First-principles data

compound & space group & system & functional & remark & result \\
\hline
Al(111) surface carrying 29.0 adsorbed fluorine atoms per nm², with no termination before adsorption & - & removal of one surface atom as Al(g), 0.83 nm² supercell & r2SCAN+rVV10 & not checked against measurements; a rebuilt layer, which a real surface needn't reach; an upper bound & removal energy (at the easiest site found, with any ligands taken from the surface) 6.35 eV \\
α-aluminum oxide & R$\bar{3}$c, #167 & Ge$_\text{Al}$ center, charge 0, spin 1/2, about C3 symmetry, nucleus: Ge with 6 O at 1.97 to 2.12 Å, part of the defect and with the most spin & PBEsol on HSE06 geometries & this charge is never the stable one; the isotropic part lacks core polarization & isotropic ⁷³Ge hyperfine coupling a -1468 MHz; axial ⁷³Ge hyperfine coupling b (A∥ = a + 2b) -0.30 MHz \\
isolated slab with 2 metal-atom layers built from bulk ferroelectric Pca21 Hf$_{0.5}$Zr$_{0.5}$O$_2$ in the (111) orientation & - & polar axis [001], Hf planes alternating with Zr planes, 1×2 cell, 1 × (O²⁻ adsorbed on the + face, O²⁻ removed from the − face) per 91 Å² cell & r2SCAN+rVV10 & not checked against measurements; it may have no barrier to the lower form; only metastable & change from the bulk in the spacing between cation layers 1 and 2 (counted from the polarization's positive face) 0.3 % \\
CH$_3$CH$_2$CH$_2$ adsorbed on the Ru (10$\bar{1}$1) facet & - & - & rev-vdW-DF2 & - & net Bader charge on the adsorbate -0.24 e; work function change on adsorption (one adsorbate per 0.93 nm²) -0.86 eV; highest harmonic wavenumber of the adsorbate 3013 cm-1 \\
amorphous indium gallium oxide (3:1 In:Ga) with one O replaced by N & - & mean of 4 sites, defect anion surrounded by 3 In and 1 Ga, Fermi energy at the conduction band edge, with respect to 1/2 N$_2$ and 1/2 O$_2$ & HSE & a learned potential made the glass; not checked against measurements, and a related check on crystals missed; a single hole may be bound too weakly & formation energy (charge 0) 4.92 eV \\
isolated slab with 2 metal-atom layers built from bulk ferroelectric Pca21 HfO$_2$ in the (111) orientation & - & P along c, 1 F⁻ adsorbed on the P+ surface and 1 F substituting for O on the P− surface per 45 Å² & r2SCAN+rVV10 & not checked against measurements; the k-mesh can miss a band edge & electron affinity (from the bulk band edge, polarization's positive face) 2.97 eV; electron affinity (from the bulk band edge, polarization's negative face) 2.34 eV \\
Si dangling bond (backed by two Si and one O) with added Cl near the interface of HfO2/SiO2 on Si(001) & - & d = 0.6 Å into Si, interface 1: upper Si(001)/SiO$_2$ & HISS & one site in one model; the site was built around H, so may be tight; a lower structure may be missing; not checked against measurements & passivation reaction energy (negative if exothermic) exchanging atoms with Cl2 molecules (Fermi level at mid-gap of Si) -2.67 eV; passivation reaction energy (negative if exothermic) from HCl, releasing 1/2 H2 (Fermi level at mid-gap of Si) -1.65 eV \\
ScNi & Pm$\bar{3}$m, #221 & crystal structure from r2SCAN & HSE & - & mean Fermi velocity 7.93 ×10⁵ m/s \\
Ag solute at the Cu Σ5(210)[001] STGB (fcc) & - & solute concentration per unit boundary area: 1.17 nm⁻² & RPBE & the same calculation in r2SCAN missed its lab check & segregation energy from its most stable site in bulk Cu (negative if bound) (most stable site) -0.49 eV \\
gas-phase dissociation SiH2MeCl⁺ → SiH2Cl⁺ + CH3 & - & - & ωB97M-V//ωB97X-D3(BJ) & not checked against measurements & dissociation energy at 0 K 1.23 eV \\
CH$_3$NH$_2$(a) → CH$_3$(a) + NH$_2$(a), θ-CuAl$_2$(001), Al termination & - & - & harmonic transition-state theory on r2SCAN+rVV10//rev-vdW-DF2 & the same calculation in rev-vdW-DF2 missed its lab check on barriers & log10 of the forward rate constant in s⁻¹ (200 °C) -8.1; log10 of the forward rate constant in s⁻¹ (300 °C) -4.3; log10 of the forward rate constant in s⁻¹ (400 °C) -1.7; log10 of the backward rate constant in s⁻¹ (300 °C, per site at unit coverages) -16.1; log10 of the reaction probability per collision from the gas (300 °C) -10.7 \\
c-indium(III) oxide & - & nearest-neighbor V$_\text{O}$–V$_\text{In}$ pair, charge 0, spin 1/2, on the In site with 6 O at a mean 2.19 Å, about C1 symmetry, nucleus: In with 6 O at 2.05 to 2.28 Å, 2.28 Å from the atom with the most spin & PBEsol on HSE06 geometries & this charge is never the stable one; the sign means little, as η is near 1 & quadrupole coupling eQVzz/h of ¹¹⁵In 175 MHz \\
gas-phase reaction MoO2(NMe2)2 → MoO2(NMe2) + NMe2 & - & - & r2SCAN-D4//PBE0-D3(BJ) & not checked against measurements & bond dissociation enthalpy at 298 K 319.2 kJ/mol \\
C–Rh pair (neutral atoms, isolated) & - & ΔE = E$_{pair}$ − ΣE_atom, lowest electronic state identified & scalar-relativistic Hartree-Fock & not checked against measurements & interaction energy (0.15 Å apart) 8898.9 eV; interaction energy (0.2 Å apart) 5258.6 eV; interaction energy (0.25 Å apart) 3327.7 eV; interaction energy (0.3 Å apart) 2180.5 eV; interaction energy (0.35 Å apart) 1479.6 eV; interaction energy (0.4 Å apart) 1039.7 eV \\
tetragonal (P42/nmc) ZrO2 with Be on 3.12% of the cation sites and compensating vacancies on 1.56% of the O sites & - & clamped to the polar phase's (111) plane at 0% biaxial strain, in its own lowest orientation, one quasi-random Zr31BeO63 cell & GGA-PBEsol & not checked against measurements & mean optical permittivity 5.46 \\
N on O's site in amorphous In-Ga-Zn oxide (In:Ga:Zn = 5:1:6) & - & at an O site originally bonded to In at 1.99 Å, In at 2.19 Å, In at 2.20 Å, In at 2.24 Å & r²SCAN & a learned potential made the glass; not checked against measurements, and a related check on crystals missed; the RPA puts such levels lower in energy; one site in one model & transition level below conduction band (+1/-1) 0.78 eV \\